According to unimolecular rate theory on ωB97M-V//PBE0-D3(BJ), gaseous AlI (10 Pa mixed with 100 Pa of N2) (remark: this method missed its lab check on main-group rates) has a log10 of an upper bound on the total one-step unimolecular decomposition rate in s⁻¹ (100 °C) of -42.3, a log10 of an upper bound on the total one-step unimolecular decomposition rate in s⁻¹ (200 °C) of -32.0, a log10 of an upper bound on the total one-step unimolecular decomposition rate in s⁻¹ (300 °C) of -25.2 and a log10 of an upper bound on the total one-step unimolecular decomposition rate in s⁻¹ (400 °C) of -20.5.

At the unimolecular rate theory on CCSD(T)//PBE0-D3(BJ) level, gaseous SiCl3F (10 Pa mixed with 100 Pa of N2) (remark: the same calculation in ωB97M-V missed its lab check on main-group rates) shows a log10 of an upper bound on the total one-step unimolecular decomposition rate in s⁻¹ (100 °C) of -47.7, a log10 of an upper bound on the total one-step unimolecular decomposition rate in s⁻¹ (200 °C) of -34.3, a log10 of an upper bound on the total one-step unimolecular decomposition rate in s⁻¹ (300 °C) of -25.7 and a log10 of an upper bound on the total one-step unimolecular decomposition rate in s⁻¹ (400 °C) of -19.7.

At the unimolecular rate theory on r²SCAN-D4//PBE0-D3(BJ) level, gaseous WO2I2 (10 Pa in 100 Pa of N2) (remark: the same calculation in ωB97M-V missed its lab check on main-group rates) shows a log10 of an upper bound on the total one-step unimolecular decomposition rate in s⁻¹ (100 °C) of -27.7, a log10 of an upper bound on the total one-step unimolecular decomposition rate in s⁻¹ (200 °C) of -18.8, a log10 of an upper bound on the total one-step unimolecular decomposition rate in s⁻¹ (300 °C) of -13.2, a log10 of an upper bound on the total one-step unimolecular decomposition rate in s⁻¹ (400 °C) of -9.3 and a temperature at which an upper bound on the total one-step unimolecular decomposition rate reaches 0.01 s⁻¹ of 755 °C.

At the unimolecular rate theory on r²SCAN-D4//PBE0-D3(BJ) level, gaseous WF6 (10 Pa mixed with 100 Pa of N2) (remark: the same calculation in ωB97M-V missed its lab check on main-group rates) shows a log10 of an upper bound on the total one-step unimolecular decomposition rate in s⁻¹ (100 °C) of -54.2, a log10 of an upper bound on the total one-step unimolecular decomposition rate in s⁻¹ (200 °C) of -38.8, a log10 of an upper bound on the total one-step unimolecular decomposition rate in s⁻¹ (300 °C) of -28.7 and a log10 of an upper bound on the total one-step unimolecular decomposition rate in s⁻¹ (400 °C) of -21.7.

At the unimolecular rate theory on r²SCAN-D4//PBE0-D3(BJ) level, gaseous CoI2 (10 Pa in 100 Pa of N2) (remark: the same calculation in ωB97M-V missed its lab check on main-group rates; spin-orbit coupling is treated only roughly) shows a log10 of an upper bound on the total one-step unimolecular decomposition rate in s⁻¹ (100 °C) of -29.7, a log10 of an upper bound on the total one-step unimolecular decomposition rate in s⁻¹ (200 °C) of -21.2, a log10 of an upper bound on the total one-step unimolecular decomposition rate in s⁻¹ (300 °C) of -15.7 and a log10 of an upper bound on the total one-step unimolecular decomposition rate in s⁻¹ (400 °C) of -11.9.

According to unimolecular rate theory on CCSD(T)//PBE0-D3(BJ), gaseous WO2Cl (10 Pa mixed with 100 Pa of N2) (remark: the same calculation in ωB97M-V missed its lab check on main-group rates) has a log10 of an upper bound on the total one-step unimolecular decomposition rate in s⁻¹ (100 °C) of -48.7, a log10 of an upper bound on the total one-step unimolecular decomposition rate in s⁻¹ (200 °C) of -35.7, a log10 of an upper bound on the total one-step unimolecular decomposition rate in s⁻¹ (300 °C) of -27.3 and a log10 of an upper bound on the total one-step unimolecular decomposition rate in s⁻¹ (400 °C) of -21.5.

At the unimolecular rate theory on r²SCAN-D4//PBE0-D3(BJ) level, gaseous TaI4 (10 Pa mixed with 100 Pa of N2) (remark: the same calculation in ωB97M-V missed its lab check on main-group rates) shows a log10 of an upper bound on the total one-step unimolecular decomposition rate in s⁻¹ (100 °C) of -24.9, a log10 of an upper bound on the total one-step unimolecular decomposition rate in s⁻¹ (200 °C) of -16.5, a log10 of an upper bound on the total one-step unimolecular decomposition rate in s⁻¹ (300 °C) of -11.2, a log10 of an upper bound on the total one-step unimolecular decomposition rate in s⁻¹ (400 °C) of -7.6 and a temperature at which an upper bound on the total one-step unimolecular decomposition rate reaches 0.01 s⁻¹ of 675 °C.

At the unimolecular rate theory on CCSD(T)//PBE0-D3(BJ) level, gaseous Ni(acac)2 (10 Pa in 100 Pa of N2, acac: acetylacetonate) (remark: the same calculation in ωB97M-V missed its lab check on main-group rates; the fastest channel needs a change of spin, so may be far slower; a ground state's spin is unsure) shows a log10 of an upper bound on the total one-step unimolecular decomposition rate in s⁻¹ (100 °C) of -19.5, a log10 of an upper bound on the total one-step unimolecular decomposition rate in s⁻¹ (200 °C) of -10.5, a log10 of an upper bound on the total one-step unimolecular decomposition rate in s⁻¹ (300 °C) of -4.7, a log10 of an upper bound on the total one-step unimolecular decomposition rate in s⁻¹ (400 °C) of -0.6 and a temperature at which an upper bound on the total one-step unimolecular decomposition rate reaches 0.01 s⁻¹ of 365 °C.

At the unimolecular rate theory on PBE0-D3(BJ) level, gaseous SiCl3CH2CHCH2 (10 Pa mixed with 100 Pa of N2) (remark: the same calculation in ωB97M-V missed its lab check on main-group rates; faster routes may be missing) shows a log10 of an upper bound on the total one-step unimolecular decomposition rate in s⁻¹ (100 °C) of -23.7, a log10 of an upper bound on the total one-step unimolecular decomposition rate in s⁻¹ (200 °C) of -14.7, a log10 of an upper bound on the total one-step unimolecular decomposition rate in s⁻¹ (300 °C) of -8.8, a log10 of an upper bound on the total one-step unimolecular decomposition rate in s⁻¹ (400 °C) of -4.7 and a temperature at which an upper bound on the total one-step unimolecular decomposition rate reaches 0.01 s⁻¹ of 485 °C.

According to unimolecular rate theory on CCSD(T)//PBE0-D3(BJ), gaseous CH3NCCH2 (10 Pa in 100 Pa of N2) (remark: the same calculation in ωB97M-V missed its lab check on main-group rates; faster routes may be missing) has a log10 of an upper bound on the total one-step unimolecular decomposition rate in s⁻¹ (100 °C) of -12.9, a log10 of an upper bound on the total one-step unimolecular decomposition rate in s⁻¹ (200 °C) of -7.1, a log10 of an upper bound on the total one-step unimolecular decomposition rate in s⁻¹ (300 °C) of -3.4, a log10 of an upper bound on the total one-step unimolecular decomposition rate in s⁻¹ (400 °C) of -0.9 and a temperature at which an upper bound on the total one-step unimolecular decomposition rate reaches 0.01 s⁻¹ of 350 °C.

At the unimolecular rate theory on ωB97M-V//PBE0-D3(BJ) level, gaseous Sc(acac)3 (10 Pa in 100 Pa of N2, acac: acetylacetonate) (remark: this method missed its lab check on main-group rates) shows a log10 of an upper bound on the total one-step unimolecular decomposition rate in s⁻¹ (100 °C) of -21.5, a log10 of an upper bound on the total one-step unimolecular decomposition rate in s⁻¹ (200 °C) of -12.7, a log10 of an upper bound on the total one-step unimolecular decomposition rate in s⁻¹ (300 °C) of -7.0, a log10 of an upper bound on the total one-step unimolecular decomposition rate in s⁻¹ (400 °C) of -3.0 and a temperature at which an upper bound on the total one-step unimolecular decomposition rate reaches 0.01 s⁻¹ of 430 °C.

According to unimolecular rate theory on r²SCAN-D4//PBE0-D3(BJ), gaseous WO2Cl2 (10 Pa in 100 Pa of N2) (remark: the same calculation in ωB97M-V missed its lab check on main-group rates) has a log10 of an upper bound on the total one-step unimolecular decomposition rate in s⁻¹ (100 °C) of -46.6, a log10 of an upper bound on the total one-step unimolecular decomposition rate in s⁻¹ (200 °C) of -33.5, a log10 of an upper bound on the total one-step unimolecular decomposition rate in s⁻¹ (300 °C) of -25.0 and a log10 of an upper bound on the total one-step unimolecular decomposition rate in s⁻¹ (400 °C) of -19.2.

According to unimolecular rate theory on PBE0-D3(BJ), gaseous Rh(Me-amd)(CO)2 (10 Pa in 100 Pa of N2, Me-amd: N,N'-dimethylacetamidinate) (remark: the same calculation in ωB97M-V missed its lab check on main-group rates) has a log10 of an upper bound on the total one-step unimolecular decomposition rate in s⁻¹ (100 °C) of -13.4, a log10 of an upper bound on the total one-step unimolecular decomposition rate in s⁻¹ (200 °C) of -6.7, a log10 of an upper bound on the total one-step unimolecular decomposition rate in s⁻¹ (300 °C) of -2.4, a log10 of an upper bound on the total one-step unimolecular decomposition rate in s⁻¹ (400 °C) of 0.6 and a temperature at which an upper bound on the total one-step unimolecular decomposition rate reaches 0.01 s⁻¹ of 310 °C.

According to unimolecular rate theory on r²SCAN-D4//PBE0-D3(BJ), gaseous WCl3 (10 Pa in 100 Pa of N2) (remark: the same calculation in ωB97M-V missed its lab check on main-group rates; a ground state's spin is unsure) has a log10 of an upper bound on the total one-step unimolecular decomposition rate in s⁻¹ (100 °C) of -46.2, a log10 of an upper bound on the total one-step unimolecular decomposition rate in s⁻¹ (200 °C) of -33.7, a log10 of an upper bound on the total one-step unimolecular decomposition rate in s⁻¹ (300 °C) of -25.7 and a log10 of an upper bound on the total one-step unimolecular decomposition rate in s⁻¹ (400 °C) of -20.1.

According to unimolecular rate theory on ωB97M-V//PBE0-D3(BJ), gaseous CH3NH2 (10 Pa mixed with 100 Pa of N2) (remark: this method missed its lab check on main-group rates) has a log10 of an upper bound on the total one-step unimolecular decomposition rate in s⁻¹ (100 °C) of -33.3, a log10 of an upper bound on the total one-step unimolecular decomposition rate in s⁻¹ (200 °C) of -23.1, a log10 of an upper bound on the total one-step unimolecular decomposition rate in s⁻¹ (300 °C) of -16.6 and a log10 of an upper bound on the total one-step unimolecular decomposition rate in s⁻¹ (400 °C) of -12.0.

At the unimolecular rate theory on CCSD(T)//PBE0-D3(BJ) level, gaseous N2O (10 Pa mixed with 100 Pa of N2) (remark: the same calculation in ωB97M-V missed its lab check on main-group rates; the fastest channel needs a change of spin, so may be far slower) shows a log10 of an upper bound on the total one-step unimolecular decomposition rate in s⁻¹ (100 °C) of -11.8, a log10 of an upper bound on the total one-step unimolecular decomposition rate in s⁻¹ (200 °C) of -7.4, a log10 of an upper bound on the total one-step unimolecular decomposition rate in s⁻¹ (300 °C) of -4.6, a log10 of an upper bound on the total one-step unimolecular decomposition rate in s⁻¹ (400 °C) of -2.6 and a temperature at which an upper bound on the total one-step unimolecular decomposition rate reaches 0.01 s⁻¹ of 435 °C.